First-principles data

Task: estimate the PET-OMAD-S (machine-learned potential) result for Y2C3N6 (C2/m).
Answer: bulk modulus B 105 GPa

Q: What does PET-OMat-S (machine-learned potential) give for BiCsS2 (R-3m)?
A: The wavenumber of the lowest-lying optical phonon at the Brillouin zone centre (negative if imaginary) is 40.33 1/cm.

Task: estimate the HSE06+D3 result for ScI3 (R-3).
Answer: wavenumber of the lowest-lying optical phonon at the Brillouin zone centre (negative if imaginary) 40.29 1/cm

Q: What does r²SCAN give for CdAg2SiS4 (Pmn2_1)?
A: The electron effective mass m* is 0.22 m_0.

Task: estimate the r²SCAN result for thallium hexafluoroantimonate (R-3m) (+1.5% shear strain between [1-100] and [11-20]).
Answer: strain energy per atom -3.799 meV atom⁻¹ and shear stress σs 0.132 GPa

Q: What does r2SCAN+SOC give for In5NP2As2 (R3m) (-2.4% biaxial strain in the (0001) plane)?
A: The average volume per atom is 24 Å^3/atom.

Task: estimate the SevenNet-0+D3(BJ) (machine-learned potential) result for RbNaCdS2 (I-4m2).
Answer: wavenumber of the lowest-lying optical phonon at the Brillouin zone centre (negative if imaginary) 43.78 1/cm

Task: estimate the WC result for SrLaYF8 (C2) (remark: doubtful: it includes the strain energy of another functional's geometry).
Answer: E_f -4.0 eV per atom

Q: What does rVV10 give for TiMo3Se2Te6 (P3m1) (+2% uniaxial strain along [1-100], other dimensions held) (remark: without LO-TO splitting)?
A: The highest optical phonon frequency at Γ is 291 1/cm.

Q: What does GGA-PBEsol give for MgZn3Se4 (P-43m)?
A: The E_f is -0.8 eV per atom.

Task: estimate the HSE result for Ga5In2As7 (R3m) (on the lattice of In2Ga5P7).
Answer: calculated minimum direct band gap 1.361 eV

Task: estimate the HSE06+D3 result for gamma′-gallium selenide.
Answer: a-axis length 3.771 Å, unit cell dimension c 24.47 Å, density 4.917 g/cc, mean NN distance 2.451 Å, minimum first-shell distance around Ga 2.442 Å and first-shell Ga bond distance (max.) 2.460 Å
As measured, GaSe (hexagonal, layered) has a density of 5.03 g/cm³.

Task: estimate the GGA-PBEsol result for Zr3Ge3Ta2C2 (Fmmm) (remark: doubtful: the cell and its end members may not have kept one structure).
Answer: ΔE_mix vs. Pm-3m Zr3TaC and Pm-3m Ge3TaC -107.0 meV atom⁻¹

Q: What does r²SCAN give for WPtSrO6 (P312) (on the lattice of BaPtWO6)?
A: The wavenumber of the lowest-lying optical phonon at the Brillouin zone centre (negative if imaginary) is 83.21 1/cm, the direction-averaged optical dielectric constant is 4.616, the n∞ (orientational average) is 2.148 and the ne − no is -0.575.

Q: What does BLYP give for V2CGe (R3m)?
A: The E_f is -0.4 eV per atom.

Q: What does GGA-PBEsol give for SnPb2ZnTe4 (P2/m)?
A: The electronic DOS in a window of about ±0.2 eV centered on the Fermi energy is 0.169 states/eV per atom, the Hill-averaged shear modulus GH is 20.68 GPa, the Hill Young's modulus EH is 54.28 GPa, the Voigt-Reuss-Hill Poisson ratio ν_VRH is 0.312, the aggregate compressional wave velocity VP is 3.140 km/s and the polycrystalline transverse sound velocity is 1.641 km/s.

Task: estimate the HSE result for CuFeN (P4/nmm) (remark: doubtful).
Answer: E_f 0.2 eV per atom

Q: What does optB88-vdW give for NbBaNO2 (P4mm)?
A: The average volume per atom is 15 Å^3/atom.

Task: estimate the Hartree-Fock result for Mg6GeO8 (Fm-3m) (at 12 GPa).
Answer: calculated VBM–CBM gap 15.7 eV

Task: estimate the MACE-MPA-0 (machine-learned potential) result for MgBe5S4Te2 (P3m1) (remark: without LO-TO splitting).
Answer: highest optical phonon frequency at Γ 576 1/cm

Task: estimate the rSCAN result for GaB2NSb2 (P3m1).
Answer: E_f 0.1 eV per atom

Q: What does GGA-PBEsol give for Sn2In2Ca (P-3m1)?
A: The E_f is -0.3 eV per atom.

Q: What does HSE give for AgYBaSe3 (Cmcm)?
A: The calculated VBM–CBM gap is 2.1 eV.

Task: estimate the DFT-LDA result for Zn2SeTe (R3m).
Answer: calculated minimum direct band gap 0.491 eV
In the lab, ZnSe0.5Te0.5 (alloy, F-43m) shows a band gap of 2.12 eV.